Calculations on cyclo[CCH$_{2}$CH$_{2}$CHCCHCH$_{2}$CH]* + O* → cyclo[CCCH$_{2}$CH$_{2}$CCHCH$_{2}$CH]* + OH* on Ir(111) with rev-vdW-DF2 (remark: not checked against measurements) yield a reaction energy (each species adsorbed separately) of -0.04 eV.

With rev-vdW-DF2//r2SCAN+rVV10, we obtain for TiN(100) slab, initially bare, with O surface coverage of 11.2 atoms per square nanometre (0.71 nm² slab cell) (remark: a rebuilt layer, which a real surface needn't reach; the slab may be too thin) a work function of 5.71 eV and a change in work function from the unmodified surface of 2.52 eV.

Calculations on niobium substituting for silicon (NbSi) in orthorhombic TiSi$_{2}$ in Fddd (rich limits from the elemental reference phases or the onset of spontaneous vacancy formation, neglecting secondary compound phases) with r2SCAN (remark: not checked against measurements) yield a solution energy (Ti-rich, Nb from bulk Nb) of 0.64 eV and a solution energy (Si-rich, Nb from bulk Nb) of 1.43 eV.

Calculations on Si–O bond scission in aqueous SiF$_{3}$-OSiH$_{3}$, a molecular model of SiO$_{2}$, by H2O with the aid of HF (3 additional explicit H₂O, etchant at 1 mol L⁻¹, associative reaction path) with r2SCAN-D4/SMD//B3LYP-D4 (remark: this method missed its lab check) yield a Gibbs energy barrier at 25 °C (largest rise from the reactants or any minimum reached first, even off the path) of 48.8 kJ/mol and a log10 of the Eyring rate per bond in s⁻¹ (25 °C, 1 mol/L of etchant) of 4.2.

With DLPNO-CCSD(T)/CBS//B3LYP-D4 plus ωB97M-V/SMD solvation, we obtain for Si-H bond breaking in SiF$_{3}$-H (etch species: OH⁻, solvent: water) (3 additional explicit waters, etchant concentration 1 mol/L, associative mechanism, alternative to the lowest-energy path located) (remark: this method missed its lab check; rough, as a constrained structure stands in for a saddle) a Gibbs energy barrier at 25 °C (largest rise from the reactants or any minimum reached first) of 109.8 kJ/mol.

With LDA, we obtain for polar orthorhombic (Pca21) HfO2 with Sc on 6.25% of the cation sites and Ta on 6.25% of the cation sites (stress-free, one quasi-random Hf28Sc2Ta2O64 cell) (remark: not checked against measurements) a mean optical permittivity of 5.23.

With RPBE ΔSCF on r2SCAN+rVV10 geometries, we obtain for an S atom (in C4H9S; bonded to C, and to 3 Rh of the surface) of reacted BuSH (split into C4H9S (on Rh) and H (on Rh)) on clean Rh(111) (coverage = 1.01/nm2) (remark: its lab check passed, but had no case like this; other products may be lower) a core-level S 2p3/2 binding energy (from the Fermi level, calibrated to one measured line) of 162.88 eV.

With HSE06, we obtain for an O vacancy holding one H (charge 0; as H on metal; the missing O was bonded to 2 Ga and 1 Zn; nearest metals Ga at 1.8 Å, Zn at 2.0 Å, Ga at 2.2 Å, Ga at 2.6 Å and Ga at 2.8 Å) in amorphous Ga-Zn-O with Ga:Zn = 5:1 (remark: not checked against measurements; a learned potential made the glass) an energy relative to the mean of the two neighbouring charge states (positive if this form is never stable) of 0.94 eV.

Calculations on gaseous AlMe2(dmp)⁺ (doublet, cation of: (3-dimethylaminopropyl)dimethylaluminium) with ωB97X-D3(BJ) yield a largest C-Al-N angle of 112 degrees.

With transition-state theory on rev-vdW-DF2//r2SCAN+rVV10, we obtain for the reaction O-H* + HfCl4 → O-HfCl3* + HCl on W native oxide, modeled as a-WO$_{3}$ with 4.1 OH/nm² (surface cell area 1.46 nm², p = 10 Pa) (remark: this method missed its lab check on sticking probabilities; one patch of a glass that a learned potential made) a log10 of the net rate per site in s⁻¹, ignoring competing reactions (150 °C) of 4.2, a log10 of the net rate per site in s⁻¹, ignoring competing reactions (250 °C) of 4.1, a log10 of the net rate per site in s⁻¹, ignoring competing reactions (350 °C) of 3.9 and a log10 of the net rate per site in s⁻¹, ignoring competing reactions (450 °C) of 3.6.

With HSE06, we obtain for arsenic substituting for silicon adjacent to germanium substituting for silicon (AsSi–GeSi) in α-quartz SiO$_{2}$ in P3$_{2}$21 (charge 0, spin 1/2, about C1 symmetry, nucleus: O with 1 Si at 1.63 Å and 1 As at 1.81 Å, 1.81 Å from the atom with the most spin) (remark: this charge is never the stable one) a net p spin on the atom (in its PAW sphere) of 0.207 electrons.

Calculations on one Ni atom filling a monovacancy 4.6 Å beneath the W(100) surface with r2SCAN+rVV10 on rescaled rev-vdW-DF2 geometries (remark: the same calculation in rev-vdW-DF2 missed its lab check on pure metals) yield a substitution energy (Ni taken from ferromagnetic solid Ni, W returned to solid W) of 1.34 eV.

Calculations on Ru(tmm)(CO)3 adsorbed on Ru(0001) precovered with 7.5 NH per nm² (1.59 nm² cell, tmm: trimethylenemethane) with RPBE//rev-vdW-DF2 (remark: the same calculation in rev-vdW-DF2 missed its lab check on clean surfaces) yield an adsorption energy (negative if bound) of 0.32 eV.

Calculations on the dissociation of CoFCl$_{2}$ into CoFCl and Cl in the gas phase with ωB97M-V//ωB97X-D3(BJ) (remark: not checked against measurements) yield a bond dissociation energy at 0 K of 1.83 eV.

Calculations on substitutional fluorine (FC) in diamond (C) (charge -2, spin 1/2, about Cs symmetry, nucleus: C with 3 C at 1.46 to 1.48 Å, with the most spin) with PBEsol on HSE06 geometries yield an isotropic ¹³C hyperfine coupling a of 107 MHz, an axial ¹³C hyperfine coupling b (A∥ = a + 2b) of 49.6 MHz and a net spin on the atom (in its Voronoi cell) of 0.414 electrons.

Calculations on tetragonal Pd$_{5}$HgAs in P4/mmm (r2SCAN lattice parameters and atomic positions) with LAK + Boltzmann transport with a constant mean free path (remark: the same calculation in r2SCAN missed its lab check) yield an apparent carrier density from the size of the mean Hall coefficient at 295 K of 2.99 ×10²² cm⁻³ and a Hall mobility at 295 K per nm of mean free path of 1.50 cm²/(V s).